Computed values

When TiNb3Co8Al4 (Pm-3m, No. 221) is calculated with PBEsol+DMFT, the maximum long-time d-shell magnetic moment in the paramagnetic phase is 0.509 Bohr magnetons, the largest instantaneous d-shell magnetic moment is 1.706 Bohr magnetons and the quasi-particle mass in units of the bare band mass is 1.956.
We ran LAK on an antimony atom occupying a hafnium lattice site (next to 6 S) in a sheet of Hf2TiS5Se (25% Sb) (remark: doubtful) and found that its net μ_spin per cell is 0.333 Bohr magnetons and its highest spin magnetic moment among all atomic sites is 0.060 Bohr magnetons.
We ran HSE06 on a (100)-oriented film of CsVS3 (about 10 Å thick (on the ordered crystal's own axes)) and found that its net spin moment is 0.10 μB/atom.
We ran r²SCAN+rVV10 on a fluorine atom occupying an oxygen lattice site (next to 2 Te) in Rb2TeO4 (I4/mmm, No. 139) (1 in 20) and found that its ΔE_sub is -0.77 eV.
When a (001)-oriented Mg2Si surface (Pnma, No. 62) (4.0 Å film) is calculated with EV93, the WF is 2.69 eV.
When a neutral copper vacancy in cubic spinel CuRh2O4 (28-atom cell) is calculated with r2SCAN, the mean outward relaxation of the nearest neighbours around the defect is 0.133 angstrom and the maximum atomic displacement in the host lattice is 0.134 angstrom.
We ran rev-vdW-DF2 on GaSeF (Pnnm, No. 58) and found that its conduction-band effective mass is 0.25 m_e.
We ran r²SCAN+SOC on a (101)-oriented W4Rh5Zn surface (P4/mmm, No. 123) (5.4 Å film) and found that its WF is 4.29 eV.
We ran r²SCAN+D3(BJ)-ATM+SOC on a germanium atom occupying a carbon lattice site in AgNCO (R-3, No. 148) (8.33% Ge) and found that its calculated largest eigenvalue gap in the neighborhood of the Fermi level is 1.987 eV and its calculated ε(lowest unoccupied) − ε(highest occupied) is 1.987 eV.
When neutral vanadium on the phosphorus site in a sheet of VPO5 (28-atom cell) is calculated with HSE06, the calculated largest eigenvalue gap in the neighborhood of the Fermi level is 3.296 eV and the calculated ε(lowest unoccupied) − ε(highest occupied) is 3.296 eV.
When Ni3InSnSe2 (R-3m, No. 166) is calculated with LAK, the average DOS within approximately ±0.4 eV of the Fermi level is 0.453 states/eV per atom.
When a (010)-oriented BaMo2F8 surface (Immm, No. 71) (4.2 Å film) is calculated with r²SCAN+D3(BJ) (remark: not the ground state), the net spin moment is 0.55 μB/atom.
When a silicon atom occupying an arsenic lattice site in MnPd5As (P4/mmm, No. 123) (1 in 4) is calculated with PBEsol, the average DOS within approximately ±0.4 eV of the Fermi level is 0.358 states/eV per atom, the spin polarization near the Fermi level is 35.58 %, the net μ_spin per cell is 17.09 Bohr magnetons and the highest spin magnetic moment among all atomic sites is 3.980 Bohr magnetons.
We ran r2SCAN on a neutral oxygen vacancy (site 4 of 4) in UPb2TeO8 (P21/c, No. 14) (24-atom cell, from the pure elements) and found that its formation energy E_f is 1.87 eV.
When a (001)-oriented RuNbO4 surface (P-421m, No. 113) (11.5 Å film) is calculated with PBEsol, the average DOS within approximately ±0.2 eV of the Fermi level is 0.388 states/eV per atom.
We ran HSE06 on Ru7Ir5 (P3m1, No. 156) and found that its average DOS within approximately ±0.4 eV of the Fermi level is 0.653 states/eV per atom.
We ran PBEsol on Sr2Pd6Ga (C2/m, No. 12) and found that its bulk modulus is 104 GPa.
We ran r2SCAN on the (110) surface of TaPd (P4/mmm) (11.8 Å film) and found that its average DOS within approximately ±0.2 eV of the Fermi level is 0.863 states/eV per atom.
We ran HSE06 on a (0001)-oriented CoAl3 surface (P63/mmc, No. 194) (7.5 Å film) (remark: doubtful: it includes the strain energy of another functional's geometry) and found that its E_surf is 1.80 J m⁻².
We ran r²SCAN+rVV10 on a (100)-oriented VCr7 surface (I4/mmm, No. 139) (4.0 Å film) and found that its WF is 4.78 eV.
When a (11-20)-oriented LiSrP surface (P-6m2, No. 187) (6.4 Å film) is calculated with LDA (remark: doubtful: it includes the strain energy of another functional's geometry), the E_surf is 1.00 J m⁻².
We ran HSE06 on the (010) surface of Mg2Zn3S4Se (Imm2) (7.8 Å film) and found that its E_surf is 0.49 J m⁻².
We ran SOGGA on a (010)-oriented Al5PAsSb3 surface (Imm2, No. 44) (4.2 Å film) and found that its electron affinity is 3.82 eV.
When HfZrTi2N4 (P4/mmm, No. 123) is calculated with EV93, the average DOS within approximately ±0.4 eV of the Fermi level is 0.446 states/eV per atom.
When Ni3CN (Cmcm, No. 63) is calculated with BEEF-vdW, the formation energy per atom is 0.48 eV atom⁻¹.
When a (110)-oriented Ru2RhNi2Al5 surface (P4mm, No. 99) (4.2 Å film) is calculated with HSE06, the WF is 4.84 eV.
When a (11-20)-oriented Mo4GaGeC2 surface (P-6m2, No. 187) (7.7 Å film) is calculated with HISS, the WF is 4.20 eV.
We ran rigid-ion Morse (force field) on Zr4Ti3SnO16 (Pmm2) and found that its Θ_D (elastic) is 680.9 K.
We ran r2SCAN on a (110)-oriented BaScZn2 surface (P4/mmm, No. 123) (10.0 Å film) and found that its E_surf is 0.66 J m⁻².
When RbKCdSi (Amm2) is calculated with PBEsol, the Θ_D (elastic) is 167.4 K.
We ran sX-LDA on a (010)-oriented RbNa5As2 surface (Immm, No. 71) (8.9 Å film) and found that its electron affinity is 2.47 eV.
When NaLiTiF6 (P312, No. 149) is calculated with LDA (remark: doubtful), the hole eff. mass (directional harmonic avg.) is 2.125 m_e.